{"formula": "*CH3C(C)CH → *CH2C(C)CH + *H over Ru(10-15)", "xc": "harmonic transition-state theory on RPBE//rev-vdW-DF2", "log10(k_1/s⁻¹), forward step, T = 200 °C": 3.8, "log10(k_1/s⁻¹), forward step, T = 300 °C": 5.3, "log10(k_1/s⁻¹), forward step, T = 400 °C": 6.4, "log10(k_rev/s⁻¹) at 300 °C, per site at unit coverages": 8.2}
{"formula": "B-Nb2O5", "sg": "C2/c", "case": "P on O's site, on the 4e site with 2 Nb neighbours at a mean 1.93 Å", "xc": "r²SCAN", "remark": "a lower state may be missing", "number of unpaired electrons (q = +7)": 0.0, "number of unpaired electrons (q = -1)": 0.0}
{"formula": "thermal ALD of IrSi on Si-terminated IrSi(011) (axes b < a < c) from Ir(acac)3, then SiH4, then H2", "case": "doses: 10 Pa for 2 s then 100 Pa for 10 s then 100 Pa for 10 s, with 5 s purges, acac: acetylacetonate", "xc": "a mean-field microkinetic model on RPBE//rev-vdW-DF2 (worse than guessing on published processes)", "remark": "this model missed its lab check; growth from the precursor alone may be false; the model has no sink for the precursor's carbon, so any that stays limits growth; no growth of IrSi; that may be false, as this functional puts deposition too far uphill", "net areal density of Ir atoms added per cycle at 200 °C [atoms/nm²]": 0.00, "net areal density of Si atoms added per cycle at 200 °C [atoms/nm²]": 0.00, "net areal density of Ir atoms added per cycle at 300 °C [atoms/nm²]": 0.00, "net areal density of Si atoms added per cycle at 300 °C [atoms/nm²]": 0.00, "net areal density of Ir atoms added per cycle at 400 °C [atoms/nm²]": 0.00, "net areal density of Si atoms added per cycle at 400 °C [atoms/nm²]": 0.00}
{"formula": "Ge-Ge bond oxidation by aqueous peracetic acid (Ge cluster model Ge(GeH3)2F-GeH3)", "case": "3 additional explicit water molecules, 1 M etchant, single-step oxidation", "xc": "LC-ωPBE-D3(BJ)/SMD//B3LYP-D4", "remark": "this method missed its lab check; ωB97M-V's barriers for Ge and SiGe are far above those from measured etch rates", "maximum Gibbs energy rise from the reactants or any minimum to a later transition state at 25 °C [kJ mol⁻¹]": 148.4, "per-bond log10 TST rate (rate in s⁻¹) for 1 M etchant at T = 25 °C": -13.2}
{"formula": "amorphous In-Ga-Zn-O (In:Ga:Zn = 3:2:1)", "case": "O atom (bonded to 2 In and 1 Ga; to 3 In and 1 Ga without the defect; 2.65 Å from the defect) at an O vacancy (charge +2; the missing O was bonded to 3 In and 1 Ga; nearest metals Ga at 2.1 Å, In at 2.3 Å, In at 2.4 Å, In at 2.8 Å and Zn at 2.9 Å)", "xc": "r²SCAN", "remark": "such values missed their lab check; a learned potential made the glass; includes a lasting rearrangement of the glass", "C_Q (e²qQ/h) of ¹⁷O [MHz]": 4.96, "η (EFG)": 0.70}
{"formula": "amorphous InGaZnO4", "case": "Ga atom (bonded to 5 O; 2.79 Å from the defect) at interstitial H (charge -1; as H on metal; nearest metals In at 1.9 Å, In at 1.9 Å, Ga at 2.8 Å, Ga at 2.8 Å and Zn at 3.2 Å)", "xc": "HSE06 on r²SCAN geometries", "remark": "such values missed their lab check; a learned potential made the glass; usually not the lowest form at this charge; includes a lasting rearrangement of the glass", "⁷¹Ga quadrupole coupling C_Q (eQV_zz/h) [MHz]": 11.9}
{"formula": "CH3NCH2 adsorbed on the Mo (111) facet", "xc": "RPBE//rev-vdW-DF2", "remark": "the same calculation in rev-vdW-DF2 missed its lab check", "adsorbate binding energy (negative = attractive) [eV]": -1.31, "formation energy E_f with respect to gaseous CH4, NH3 and H2 [eV]": 2.01}
{"formula": "free pair of neutral antimony and lanthanum atoms", "case": "CM-frame energies, classical scattering off the repulsive wall of the lowest electronic state found", "xc": "scalar-relativistic LDA", "remark": "not checked against measurements", "σ_MT(E = 100 eV) [Å²]": 6.14, "σ_MT(E = 300 eV) [Å²]": 3.82, "σ_MT(E = 1000 eV) [Å²]": 2.12, "σ_MT(E = 3000 eV) [Å²]": 1.13}